First-principles data

* Ag₄Ba₂Ga₃Zn (P-4m2, no. 115): r²SCAN plasma frequency 4.13 eV, rms Fermi velocity 4.67 ×10⁵ m/s, resistivity times mean free path 15.6 ×10⁻¹⁶ Ω m², lowest plasma frequency 3.74 eV, highest plasma frequency 4.31 eV, resistivity times mean free path along best axis 13.6 ×10⁻¹⁶ Ω m²
* Co₂Zr₃ (C2/m, no. 12): r²SCAN plasma frequency 2.44 eV, rms Fermi velocity 2.42 ×10⁵ m/s, resistivity times mean free path 21.4 ×10⁻¹⁶ Ω m², lowest plasma frequency 1.97 eV, highest plasma frequency 2.97 eV, resistivity times mean free path along best axis 15.5 ×10⁻¹⁶ Ω m²
* SrCu4P3 (P4/mmm): r²SCAN plasma frequency 4.18 eV, rms Fermi velocity 6.16 ×10⁵ m/s, resistivity times mean free path 17.9 ×10⁻¹⁶ Ω m², lowest plasma frequency 4.15 eV, highest plasma frequency 4.20 eV, resistivity times mean free path along best axis 17.8 ×10⁻¹⁶ Ω m²
* CaPdPt₈Sr₂ (R-3m, no. 166): r²SCAN plasma frequency 3.21 eV, rms Fermi velocity 3.45 ×10⁵ m/s, resistivity times mean free path 19.6 ×10⁻¹⁶ Ω m², lowest plasma frequency 2.28 eV, highest plasma frequency 3.59 eV, resistivity times mean free path along best axis 16.7 ×10⁻¹⁶ Ω m²
* Pt₆Si₅ (P2₁/m, no. 11): r²SCAN plasma frequency 3.06 eV, rms Fermi velocity 6.81 ×10⁵ m/s, resistivity times mean free path 37.1 ×10⁻¹⁶ Ω m², lowest plasma frequency 1.67 eV, highest plasma frequency 4.34 eV, resistivity times mean free path along best axis 19.4 ×10⁻¹⁶ Ω m²
* AlAu₃Ba₄ (Pmm2, no. 25): r²SCAN plasma frequency 2.80 eV, rms Fermi velocity 4.21 ×10⁵ m/s, resistivity times mean free path 28.3 ×10⁻¹⁶ Ω m², lowest plasma frequency 1.59 eV, highest plasma frequency 3.25 eV, resistivity times mean free path along best axis 20.9 ×10⁻¹⁶ Ω m²
* ordered Hf₀.₅Ti₀.₅Al (P4/mmm, no. 123): r²SCAN plasma frequency 5.12 eV, rms Fermi velocity 4.84 ×10⁵ m/s, resistivity times mean free path 9.53 ×10⁻¹⁶ Ω m², lowest plasma frequency 4.79 eV, highest plasma frequency 5.27 eV, resistivity times mean free path along best axis 8.88 ×10⁻¹⁶ Ω m²
* Mn₂Si₂Yb (I4/mmm, no. 139): r²SCAN plasma frequency 1.88 eV, rms Fermi velocity 2.04 ×10⁵ m/s, resistivity times mean free path 29.3 ×10⁻¹⁶ Ω m², lowest plasma frequency 1.84 eV, highest plasma frequency 1.91 eV, resistivity times mean free path along best axis 28.9 ×10⁻¹⁶ Ω m²
* Ca5Rh3 (P63/mcm): r²SCAN plasma frequency 2.76 eV, rms Fermi velocity 3.97 ×10⁵ m/s, resistivity times mean free path 26.9 ×10⁻¹⁶ Ω m², lowest plasma frequency 1.55 eV, highest plasma frequency 4.25 eV, resistivity times mean free path along best axis 11.8 ×10⁻¹⁶ Ω m²
* PdPtZn₂ (P4/mmm, no. 123): r²SCAN plasma frequency 7.39 eV, rms Fermi velocity 12.4 ×10⁵ m/s, resistivity times mean free path 11.4 ×10⁻¹⁶ Ω m², lowest plasma frequency 6.49 eV, highest plasma frequency 8.92 eV, resistivity times mean free path along best axis 7.85 ×10⁻¹⁶ Ω m²
* Y4RhTe3 (P2/c): r²SCAN+rVV10 plasma frequency 1.71 eV, rms Fermi velocity 2.38 ×10⁵ m/s, resistivity times mean free path 42.0 ×10⁻¹⁶ Ω m², lowest plasma frequency 1.47 eV, highest plasma frequency 1.93 eV, resistivity times mean free path along best axis 33.2 ×10⁻¹⁶ Ω m²
* Pt7CuGe2 (I4/mmm): r²SCAN plasma frequency 4.55 eV, rms Fermi velocity 4.68 ×10⁵ m/s, resistivity times mean free path 12.5 ×10⁻¹⁶ Ω m², lowest plasma frequency 4.44 eV, highest plasma frequency 4.61 eV, resistivity times mean free path along best axis 12.3 ×10⁻¹⁶ Ω m²
* Ga₂NiSc₄Zn (R-3m, no. 166): r²SCAN plasma frequency 3.29 eV, rms Fermi velocity 4.00 ×10⁵ m/s, resistivity times mean free path 19.3 ×10⁻¹⁶ Ω m², lowest plasma frequency 3.22 eV, highest plasma frequency 3.42 eV, resistivity times mean free path along best axis 18.1 ×10⁻¹⁶ Ω m²
* CrN₃Sr₂ (Cmcm, no. 63): r²SCAN plasma frequency 2.16 eV, rms Fermi velocity 2.97 ×10⁵ m/s, resistivity times mean free path 35.0 ×10⁻¹⁶ Ω m², lowest plasma frequency 0.89 eV, highest plasma frequency 3.31 eV, resistivity times mean free path along best axis 16.5 ×10⁻¹⁶ Ω m²
* Zr5Rh2In4 (Pbam): r²SCAN plasma frequency 2.53 eV, rms Fermi velocity 4.47 ×10⁵ m/s, resistivity times mean free path 35.7 ×10⁻¹⁶ Ω m², lowest plasma frequency 1.03 eV, highest plasma frequency 3.99 eV, resistivity times mean free path along best axis 15.0 ×10⁻¹⁶ Ω m²
* CaFeSi (P4/nmm, no. 129): r²SCAN plasma frequency 1.30 eV, rms Fermi velocity 3.65 ×10⁵ m/s, resistivity times mean free path 110 ×10⁻¹⁶ Ω m², lowest plasma frequency 0.37 eV, highest plasma frequency 1.57 eV, resistivity times mean free path along best axis 76.3 ×10⁻¹⁶ Ω m²